First-principles data

formula; case; method; remark; energy barrier to migrate 10 Å from the most stable site [eV]
one extra In atom in porous carbon-doped silicon oxide (SiCOH) with two methyl groups for each three Si; charge state +1, averaged over cells; HSE06 on r2SCAN geometries; "not checked against measurements; the glass is a bond-switching model"; 0.36
an extra Cu atom in amorphous La2O3; charge +1, mean over cells; PBEsol on r2SCAN geometries; "not checked against measurements; a learned potential made the glass; a lower path may be missing"; 2.25
interstitial Sb in amorphous Si2N2O; charge state 0, averaged over cells; r2SCAN+rVV10 on r2SCAN geometries; "not checked against measurements; a learned potential made the glass; the guest binds to a flaw of the glass in some cells"; 3.97
interstitial Mo in Si-rich a-SiN:H (13 at.% H); charge state +1, averaged over cells; HSE06 on r2SCAN geometries; "not checked against measurements; the glass is a bond-switching model; an electronic state is unsure"; 3.13
an extra Ru atom in amorphous Hf2Si2O5N2; charge +1, mean over cells; PBEsol on r2SCAN geometries; "not checked against measurements; a learned potential made the glass; an electronic state is unsure; a lower path may be missing"; 2.66
an extra Cu atom in amorphous HfO2; charge +1, mean over cells; r2SCAN+rVV10 on r2SCAN geometries; "not checked against measurements; a learned potential made the glass; a lower path may be missing"; 2.34
normal-density amorphous SiO2 prepared by bond switching with a single Na interstitial; charge state 0, averaged over cells; HSE06 on r2SCAN geometries; "not checked against measurements; the glass is a bond-switching model; charge or spin leaves the guest in some cells; an electronic state is unsure"; 0.32
interstitial In in amorphous InGaZnO4; charge state +3, averaged over cells; HSE06 on r2SCAN geometries; "not checked against measurements; a learned potential made the glass; a lower path may be missing"; 3.00
interstitial Mg in amorphous Si2N2O; charge state 0, averaged over cells; PBEsol on r2SCAN geometries; "not checked against measurements; a learned potential made the glass; a lower path may be missing; the guest binds to a flaw of the glass in some cells"; 2.78
interstitial Cu in amorphous InGaZnO4; charge state +2, averaged over cells; DD-PBE0 on r2SCAN geometries; "not checked against measurements; a learned potential made the glass; a saddle is unconfirmed"; 2.28
interstitial Ru in amorphous Ta2O5; charge state +3, averaged over cells; HSE06 on r2SCAN geometries; "not checked against measurements; a learned potential made the glass; a lower path may be missing"; 2.43
interstitial Co in amorphous GeSe2; charge state +1, averaged over cells; PBEsol on r2SCAN geometries; "not checked against measurements; a learned potential made the glass; the guest binds to a flaw of the glass in some cells"; 1.33
interstitial Mg in amorphous AlN; charge state +2, averaged over cells; r2SCAN; "not checked against measurements; a learned potential made the glass"; 2.79
interstitial Cu in amorphous ZrSiO4; charge state +2, averaged over cells; r2SCAN+rVV10 on r2SCAN geometries; "not checked against measurements; a learned potential made the glass"; 2.03
interstitial Zn in amorphous SiO2; charge state 0, averaged over cells; r2SCAN; "not checked against measurements; a learned potential made the glass"; 1.07
an extra Rb atom in amorphous Al2O3; charge +1, mean over cells; r2SCAN; "not checked against measurements; a learned potential made the glass; a lower path may be missing"; 4.91
interstitial Ir in amorphous Al2O3; charge state 0, averaged over cells; PBEsol on r2SCAN geometries; "not checked against measurements; a learned potential made the glass; a lower path may be missing"; 2.73
interstitial Cu in amorphous MgAl2O4; charge state 0, averaged over cells; r2SCAN+rVV10 on r2SCAN geometries; "not checked against measurements; a learned potential made the glass; charge or spin leaves the guest in some cells"; 1.87
interstitial Mo atom in fluorinated silicate glass (SiOF) containing 7% F; charge state +1, averaged over cells; r2SCAN; "not checked against measurements; the glass is a bond-switching model"; 0.64
interstitial Li in amorphous ZrO2; charge state +1, averaged over cells; DD-PBE0 on r2SCAN geometries; "not checked against measurements; a learned potential made the glass"; 2.26
an extra Co atom in hydrogenated amorphous silicon carbide (SiC:H) with 42% H; charge 0, mean over cells; PBEsol on r2SCAN geometries; "not checked against measurements; the glass is a bond-switching model; a lower path may be missing"; 2.24
an extra Al atom in amorphous SiO2 of low density; charge +1, mean over cells; PBEsol on r2SCAN geometries; "not checked against measurements; the glass is a bond-switching model; an electronic state is unsure"; 2.41
added La atom in a-SiN:H (H content 20 at.%); charge state +1, averaged over cells; r2SCAN; "not checked against measurements; the glass is a bond-switching model; a lower path may be missing; the guest binds to a flaw of the glass in some cells"; 5.26
an extra Co atom in hydrogenated amorphous silicon nitride (SiN:H) with 20% H; charge 0, mean over cells; r2SCAN; "not checked against measurements; the glass is a bond-switching model"; 2.30